Computed values

InGaZnO4 (P2/m), N in an interstitial position (N_i), cation-ordered cell, M = 0 μB at charge +3, M = 1 μB at charge +2; DFT (r2SCAN) (remark: a lower electronic state was found; an unsure charge correction; such barriers missed their lab check, and real ones can be far lower); ΔEb for e⁻ capture (Marcus), initial charge state +3: 0.09 eV; classical hole-capture energy barrier from the crossing of the configuration-coordinate curves, initial charge +2: 0.29 eV; Marcus barrier for valence-band hole capture by the +2 charge state: 0.27 eV
gas-phase reaction B(CH2Ph)Cl2 → BCl2 + CH2Ph; a collision-limit estimate on r2SCAN-D4//PBE0-D3(BJ) (remark: not checked against measurements); log10 of an upper bound on the high-pressure rate constant in s⁻¹ at 200 °C: -18.6; log10 of an upper bound on the high-pressure rate constant in s⁻¹ at 300 °C: -11.9; log10 of an upper bound on the high-pressure rate constant in s⁻¹ at 400 °C: -7.2